First-principles data

Calculations on A-type La$_{2}$O$_{3}$ (uniaxial [0001] strain of +2%, laterally clamped) with DFT (PBE) (remark: doubtful) yield a hole mass (harmonic mean over directions) of 2.034 m_e.
With DFT (PBE), we obtain for berlinite (AlPO$_{4}$) a theoretical band gap of 5.80 eV. In experiments on AlPO4 (phase not stated), the optical gap is 8.1 eV.
Calculations on Fe$_{8}$Ni$_{4}$P$_{5}$ (I4/m) with DFT (PBE) yield a lattice constant a of 8.511 Å and a lattice constant c of 5.156 Å.
Calculations on rutile GeO$_{2}$ (-1.5% axial strain in the [001] direction) with DFT (PBEsol) (remark: without LO-TO splitting) yield a highest zone-center phonon frequency of 821 cm-1. Measurements on unstrained GeO2 (rutile, P42/mnm) find a highest zone-centre phonon of 870 cm⁻¹ (B2g Raman).
Calculations on Mn4Al11 (P-1) (+3.6% biaxial strain in the (100) plane) with DFT (r2SCAN) (remark: doubtful) yield a mean in-plane stress, positive in tension of 6.859 GPa.
Calculations on Mn$_{2}$ZnCoGe$_{2}$ (P$\bar{6}$m2) with DFT (LDA) yield a density of states within about 0.2 eV of the Fermi level of 0.653 states/eV per atom, a spin polarisation near the Fermi level of -2.06 % and a largest spin moment on one atom of 2.317 μB.
Calculations on Mg6SeTe5 (Cmmm) (+2.4% biaxial strain in the (001) plane) with DFT (r2SCAN) yield a longest distance from Te to its first shell of neighbours of 3.343 Å and a strain normal to the (001) plane of -1.381 %.
With PBE+U, we obtain for GdRh$_{4}$Al$_{2}$Ge$_{4}$ (I$\bar{4}$2m) a formation energy of -0.69 eV/atom.
Calculations on MgGeO$_{3}$ (C2/m) with optB88-vdW yield a mean electron effective mass of 0.35 m_e.
Calculations on Ba2SrHfTi2O9 (Cmmm) (+1% biaxial strain in the (001) plane) with DFT (r2SCAN) yield a lattice constant a of 5.754 Å, a lattice constant b of 17.23 Å, a lattice constant c of 4.020 Å, a density of 6.504 g/cm³, a mean distance to the nearest neighbour of 2.158 Å and a shortest distance from Sr to its first shell of neighbours of 2.835 Å.
Calculations on cubic Laves phase LuAl$_{2}$ with DFT (PBE) yield a density of states within about 0.2 eV of the Fermi level of 0.590 states/eV per atom, a shear modulus (Hill average) of 60.95 GPa, a Young's modulus (Hill average) of 147.4 GPa, an elastic constant C11 of 179.7 GPa, an elastic constant C12 of 36.88 GPa and an elastic constant C44 of 54.82 GPa.
Calculations on Nb (Im-3m) with DFT (PBEsol) yield a density of 8.839 g/cm³, a mean distance to the nearest neighbour of 2.830 Å, a lattice constant a of 3.268 Å and a mean distance from the Nb site to its 8 nearest neighbours of 2.830 Å. Experiment gives it a density of 8.57 g/cm³ (at STP) and a = 3.294 Å (bcc, 293 K, X-ray diffraction).